Computed values

With r2SCAN+rVV10, we obtain for Ni single atom on a free-standing 1H-WS2 monolayer with a single O-for-S substitution in the top S layer (saddle-point geometry for through-sheet diffusion) a signed height from the midplane of the layer, positive above of -0.02 angstrom, a q_Bader(Ni) of 0.17 e, a Hirshfeld spin population of Ni, N↑ − N↓ of 0.00 μB, a net magnetic moment (spin) of 0 μB, a closest Ni–W distance of 2.17 angstrom and a closest Ni–S distance of 2.38 angstrom.
With r2SCAN+rVV10, we obtain for lone molybdenum atom on a free-standing one-layer 1T-PtSe2 membrane with one missing Se atom in the top face (saddle-point geometry for through-sheet diffusion) a signed height from the midplane of the layer, positive above of -2.18 angstrom, a q_Bader(Mo) of 0.87 e, a Hirshfeld spin population of Mo, N↑ − N↓ of 3.01 μB, a net magnetic moment (spin) of 6 μB, a closest Mo–Se distance of 2.40 angstrom and a closest Mo–Pt distance of 2.93 angstrom.
Calculations on an Ru adatom on monolayer 1H-MoS2 (free-standing, one S vacancy in the upper face) under 2% biaxial tension (saddle-point geometry for through-sheet diffusion) with r2SCAN+rVV10 yield a signed height from the midplane of the layer, positive above of -0.64 angstrom, a q_Bader(Ru) of 0.12 e, a Hirshfeld spin population of Ru, N↑ − N↓ of 0.65 μB, a net magnetic moment (spin) of 0 μB, a closest Ru–Mo distance of 2.18 angstrom and a closest Ru–S distance of 2.24 angstrom.
With r2SCAN+rVV10, we obtain for Ir single atom on a free-standing 1H-MoS2 monolayer with a single O-for-S substitution in the top S layer (adsorbed from below) (remark: this method missed its lab check) a signed height from the midplane of the layer, positive above of -2.66 angstrom.
Calculations on one Cu atom on unsupported monolayer h-BN with one missing N atom (saddle-point geometry for through-sheet diffusion) with r2SCAN+rVV10 yield a signed height from the midplane of the layer, positive above of 0.00 angstrom, a q_Bader(Cu) of -0.17 e, a Hirshfeld spin population of Cu, N↑ − N↓ of 0.00 μB, a net magnetic moment (spin) of 0 μB, a closest Cu–B distance of 1.79 angstrom and a sheet distortion energy (E_dist) of 2.64 eV.
With r2SCAN+rVV10, we obtain for Mo single atom on defective free-standing 1H-WSe2 monolayer with one missing W atom (saddle-point geometry for through-sheet diffusion) a signed height from the midplane of the layer, positive above of 2.22 angstrom, a q_Bader(Mo) of 0.99 e, a Hirshfeld spin population of Mo, N↑ − N↓ of 2.45 μB, a net magnetic moment (spin) of 0 μB, a closest Mo–Se distance of 2.37 angstrom and a sheet distortion energy (E_dist) of 1.01 eV.
Calculations on lone iridium atom on a free-standing one-layer 1H-NbS2 membrane with one missing S atom in the top face (saddle-point geometry for through-sheet diffusion) with rev-vdW-DF2 yield a signed height from the midplane of the layer, positive above of -0.67 angstrom, a q_Bader(Ir) of -0.22 e, a Hirshfeld spin population of Ir, N↑ − N↓ of 0.00 μB, a net magnetic moment (spin) of 0 μB, a closest Ir–S distance of 2.29 angstrom and a closest Ir–Nb distance of 2.63 angstrom.
Calculations on one Ta atom on free-standing monolayer 1H-WS2 with O in place of one S of the upper face (at the transition state for passing through) with r2SCAN+rVV10 yield a signed height from the midplane of the layer, positive above of -0.92 angstrom, a q_Bader(Ta) of 1.62 e, a Hirshfeld spin population of Ta, N↑ − N↓ of 0.18 μB, a net magnetic moment (spin) of 1 μB, a closest Ta–O distance of 2.04 angstrom and a closest Ta–S distance of 2.31 angstrom.
Calculations on lone tungsten atom on a free-standing one-layer 1T-PtSe2 membrane with one missing Se atom in the top face (as adsorbed, incident from above) with r2SCAN+rVV10 (remark: this method missed its lab check) yield a signed height from the midplane of the layer, positive above of 1.14 angstrom.
Calculations on single Sb atom on free-standing monolayer 1H-MoS2 with a V_MoS3 vacancy complex (one Mo and three neighbouring S, cut from the upper face) (as adsorbed, incident from above) with r2SCAN+rVV10 (remark: this method missed its lab check) yield a signed height from the midplane of the layer, positive above of 1.77 angstrom.
With r2SCAN+rVV10, we obtain for one Ag atom on free-standing monolayer h-BN with a Stone-Wales defect (where it lands from above) (remark: this method missed its lab check; the atom heals the defect) a signed height from the midplane of the layer, positive above of 2.72 angstrom.
With r2SCAN+rVV10, we obtain for Mn single atom on a free-standing 1H-WSe2 monolayer with a single O-for-Se substitution in the top Se layer (saddle-point geometry for through-sheet diffusion) a signed height from the midplane of the layer, positive above of -0.05 angstrom, a q_Bader(Mn) of 0.65 e, a Hirshfeld spin population of Mn, N↑ − N↓ of 2.43 μB, a net magnetic moment (spin) of 3 μB, a closest Mn–O distance of 2.15 angstrom and a closest Mn–W distance of 2.28 angstrom.
With r2SCAN+rVV10, we obtain for free-standing monolayer 1T-PtSe2 with one Pt vacancy and one adsorbed Sb atom (as adsorbed, incident from above) (remark: this method missed its lab check) a signed height from the midplane of the layer, positive above of 3.18 angstrom.
With r2SCAN+rVV10, we obtain for one Sc atom on unsupported monolayer h-BN with one missing N atom (saddle-point geometry for through-sheet diffusion) a signed height from the midplane of the layer, positive above of 0.17 angstrom, a q_Bader(Sc) of 1.61 e, a Hirshfeld spin population of Sc, N↑ − N↓ of 0.56 μB, a net magnetic moment (spin) of 2 μB, a closest Sc–N distance of 1.96 angstrom and a closest Sc–B distance of 2.27 angstrom.
With r2SCAN+rVV10, we obtain for one Pd atom on free-standing monolayer 1H-MoS2 with O in place of one S of the upper face (where it lands from above) (remark: this method missed its lab check) a signed height from the midplane of the layer, positive above of 2.85 angstrom.
Calculations on W single atom on a free-standing 1H-WSe2 monolayer with a single O-for-Se substitution in the top Se layer (adsorbed from below) with r2SCAN+rVV10 (remark: this method missed its lab check) yield a signed height from the midplane of the layer, positive above of -3.66 angstrom.